DFT results

When trigonal SrH₂S₂ (P-3m1, no. 164) is calculated with vdW-DF, the elastic stiffness constant C33 is 15.99 GPa, the elastic stiffness constant C44 is 7.81 GPa and the ν (Hill average) is 0.306.
When hexagonal ordered Lu₂In₀.₅Ga₀.₅N (P-6m2, no. 187) is calculated with r2SCAN, the elastic stiffness constant C33 is 197.3 GPa, the elastic stiffness constant C44 is 72.65 GPa, the ν (Hill average) is 0.233, the longitudinal wave velocity of the polycrystalline aggregate is 4.399 km s⁻¹, the transverse elastic wave velocity in the polycrystal is 2.595 km s⁻¹ and the Debye characteristic temperature from elastic data is 323.0 K.
When hexagonal molybdenum gallium carbide Mo₃GaC₂ (P6₃/mmc, no. 194) is calculated with HSE06, the elastic stiffness constant C33 is 375.6 GPa, the elastic stiffness constant C44 is 126.2 GPa, the ν (Hill average) is 0.280, the longitudinal wave velocity of the polycrystalline aggregate is 6.901 km s⁻¹, the transverse elastic wave velocity in the polycrystal is 3.814 km s⁻¹ and the Debye characteristic temperature from elastic data is 549.9 K.
When TiCr2Co9 (P4/mmm) is calculated with r2SCAN, the elastic stiffness constant C33 is 425.4 GPa, the elastic stiffness constant C44 is 206.2 GPa, the ν (Hill average) is 0.247, the longitudinal wave velocity of the polycrystalline aggregate is 7.403 km s⁻¹, the transverse elastic wave velocity in the polycrystal is 4.293 km s⁻¹ and the Debye characteristic temperature from elastic data is 648.1 K.
When ZrS2 (P63mc) is calculated with HSE06+D3(BJ), the elastic stiffness constant C33 is 52.83 GPa, the elastic stiffness constant C44 is 10.78 GPa and the ν (Hill average) is 0.248.
When rhombohedral MgSnC₂N₄ (R-3m, no. 166) is calculated with PBEsol, the elastic stiffness constant C33 is 252.8 GPa, the elastic stiffness constant C44 is 12.80 GPa, the ν (Hill average) is 0.384, the longitudinal wave velocity of the polycrystalline aggregate is 5.394 km s⁻¹, the transverse elastic wave velocity in the polycrystal is 2.345 km s⁻¹ and the Debye characteristic temperature from elastic data is 333.8 K.
We ran r2SCAN on rhombohedral AGS (R-3m, no. 166) and found that its elastic stiffness constant C33 is 264.1 GPa, its elastic stiffness constant C44 is 2.22 GPa and its ν (Hill average) is 0.392. Experiment gives AgGaS2 (I-42d) a Poisson's ratio of 0.37.
We ran PBEsol on hexagonal yttrium tin nitride Y₂SnN (P6₃/mmc, no. 194) and found that its elastic stiffness constant C33 is 196.4 GPa, its elastic stiffness constant C44 is 64.58 GPa, its ν (Hill average) is 0.239, its longitudinal wave velocity of the polycrystalline aggregate is 5.394 km s⁻¹, its transverse elastic wave velocity in the polycrystal is 3.159 km s⁻¹ and its Debye characteristic temperature from elastic data is 382.9 K.
When rhombohedral MgAlGaHfO₆ (R3, no. 146) is calculated with r2SCAN, the elastic stiffness constant C33 is 294.1 GPa, the elastic stiffness constant C44 is 90.35 GPa, the ν (Hill average) is 0.287, the longitudinal wave velocity of the polycrystalline aggregate is 7.128 km s⁻¹, the transverse elastic wave velocity in the polycrystal is 3.898 km s⁻¹ and the Debye characteristic temperature from elastic data is 599.0 K.
We ran r2SCAN on Ba2Pt2Pd2P3 (I-4m2) and found that its elastic stiffness constant C33 is 178.6 GPa, its elastic stiffness constant C44 is 45.46 GPa, its ν (Hill average) is 0.322, its longitudinal wave velocity of the polycrystalline aggregate is 4.330 km s⁻¹, its transverse elastic wave velocity in the polycrystal is 2.219 km s⁻¹ and its Debye characteristic temperature from elastic data is 271.1 K.
We ran PBEsol on tetragonal Ti₂FeIr₂PdTl₂ (P-4m2, no. 115) and found that its elastic stiffness constant C33 is 265.1 GPa, its elastic stiffness constant C44 is 90.32 GPa, its ν (Hill average) is 0.339, its longitudinal wave velocity of the polycrystalline aggregate is 4.534 km s⁻¹, its transverse elastic wave velocity in the polycrystal is 2.239 km s⁻¹ and its Debye characteristic temperature from elastic data is 300.2 K.
We ran r2SCAN on tetragonal K₂MgGeS₄ (I-42m, no. 121) and found that its elastic stiffness constant C33 is 98.21 GPa, its elastic stiffness constant C44 is 13.41 GPa, its ν (Hill average) is 0.252, its longitudinal wave velocity of the polycrystalline aggregate is 4.466 km s⁻¹, its transverse elastic wave velocity in the polycrystal is 2.572 km s⁻¹ and its Debye characteristic temperature from elastic data is 295.3 K.